{"compound": "amorphous SiO2 with 2.1 OSiMe3 and 2.1 OH per nm², with adsorbed NH2", "system": "coverage 0.69 per nm², intact", "method": "RPBE-D3//r2SCAN+rVV10", "remark": "not checked against measurements; distant slab atoms move, so it may depend on the cell's size; one small patch, and a learned potential made the glass; the surface is metastable, as it has a lower form; at best metastable, as a reacted form is lower in r2SCAN+rVV10", "adsorption energy (negative if bound) [eV]": -0.48}
{"compound": "XeF2 adsorption complex on an isolated two-dimensional MoS2 single layer", "system": "coverage 0.72 per nm², intact", "method": "rev-vdW-DF2//r2SCAN+rVV10", "remark": "not checked against measurements", "adsorption energy (negative if bound) [eV]": -0.23}
{"compound": "XeF2/fluorinated w-ZnO(10-10) (11.9 F nm⁻²)", "system": "coverage 0.75 per nm², intact", "method": "r2SCAN+rVV10", "remark": "not checked against measurements; the surface is metastable, as it has a lower form; at best metastable, as a reacted form is lower in r2SCAN+rVV10", "adsorption energy (negative if bound) [eV]": -0.78}
{"compound": "CO2 on Ru(10-15)", "method": "rev-vdW-DF2", "remark": "this method missed its lab check", "adsorption energy (negative if bound) [eV]": -1.19, "formation energy (against H2O(g), CH4(g) and H2(g)) [eV]": 0.79}
{"compound": "HfCl4 adsorbate on TiN(111) capped with a saturated NH layer in place of the next N layer", "system": "coverage 1.08 per nm², intact", "method": "vdW-DF2", "remark": "not checked against measurements; an idealized termination", "adsorption energy (negative if bound) [eV]": -0.56}
{"compound": "Cl2 adsorbate on a hydroxylated TiO2(001) anatase surface with a terminal OH coverage of 4.7 per nm²", "system": "coverage 0.78 per nm², intact", "method": "RPBE-D3//r2SCAN+rVV10", "remark": "not checked against measurements; the real surface's reconstruction is left out", "adsorption energy (negative if bound) [eV]": -0.27}
{"compound": "MgCp2 adsorbed on Si(100)-(2×1), with one H on each dimer atom", "system": "coverage 0.85 per nm², intact", "method": "ωB97M-V//r2SCAN+rVV10", "remark": "not checked against measurements", "adsorption energy (negative if bound) [eV]": -0.60}
{"compound": "Cu(iPr-amd) adsorbed on Al-terminated θ-CuAl2(001)", "system": "iPr-amd: N,N'-diisopropylacetamidinate", "method": "optB88-vdW//rev-vdW-DF2", "remark": "the same calculation in rev-vdW-DF2 missed its lab check", "adsorption energy (negative if bound) [eV]": -4.43, "formation energy (against Cu(s), CH4(g), NH3(g) and H2(g)) [eV]": 5.03}
{"compound": "F atom adsorbed on an otherwise clean β-Mo2N(001) slab", "system": "coverage 0.69 per nm²", "method": "rev-vdW-DF2", "remark": "the same calculation in r2SCAN+rVV10 missed its lab check; the surface is metastable, as it has a lower form; a bond of the surface opens", "adsorption energy (negative if bound) [eV]": -5.26, "adsorption energy (against half a free F2 molecule) [eV]": -4.07}
{"compound": "Ti(NMe2)4 adsorbed on bare cubic TaN(100), distorted", "system": "coverage 0.65 per nm², intact", "method": "r2SCAN+rVV10", "remark": "this method missed its lab check; partly dissociated, with a bond stretched by over 18%; the thin slab distorts; the surface is metastable, as it has a lower form", "adsorption energy (negative if bound) [eV]": -4.08}
{"compound": "(3-aminopropyl)triethoxysilane adsorbed on amorphous Si3N4 with 4.3 NH2 and 4.3 NH per nm²", "system": "coverage 0.43 per nm², intact", "method": "RPBE-D3//r2SCAN+rVV10", "remark": "not checked against measurements; one small patch, and a learned potential made the glass; the surface is metastable, as it has a lower form; a bond of the surface opens", "adsorption energy (negative if bound) [eV]": -1.32}
{"compound": "amorphous Al2O3 bearing 7.2 OH per nm², with adsorbed Br2", "system": "coverage 0.90 per nm², intact", "method": "r2SCAN+rVV10", "remark": "not checked against measurements; one small patch, and a learned potential made the glass; the surface is metastable, as it has a lower form; a bond of the surface opens", "adsorption energy (negative if bound) [eV]": -1.01}
{"compound": "GeH4 adsorbed on Ge(100)-(2×1), with one Cl on each dimer atom", "system": "coverage 0.78 per nm², intact", "method": "rev-vdW-DF2//r2SCAN+rVV10", "remark": "not checked against measurements", "adsorption energy (negative if bound) [eV]": -0.12}
{"compound": "SiH3OH adsorbed on Ru/Si-terminated CsCl-type RuSi(110)", "method": "rev-vdW-DF2", "remark": "this method missed its lab check", "adsorption energy (negative if bound) [eV]": -1.76, "formation energy (against H2O(g), SiH4(g) and H2(g)) [eV]": -2.40}
{"compound": "MeOH adsorbed on bare β-Ga2O3(010)", "system": "coverage 0.73 per nm², intact", "method": "HSE06-D3//r2SCAN+rVV10", "remark": "the surface is metastable, as it has a lower form", "adsorption energy (negative if bound) [eV]": -1.82}
{"compound": "Cl atom adsorbed on Ir(111) at an O precoverage of 9.7 nm⁻²", "system": "1.03 nm² cell", "method": "RPBE//rev-vdW-DF2", "remark": "the same calculation in rev-vdW-DF2 missed its lab check on clean surfaces; the layer rearranges into a higher form than its reference, and a lower one may exist; the search may have missed a lower arrangement of the layer", "adsorption energy (negative if bound) [eV]": -1.83, "change in adsorption energy from the clean surface (positive if weaker) [eV]": 0.74}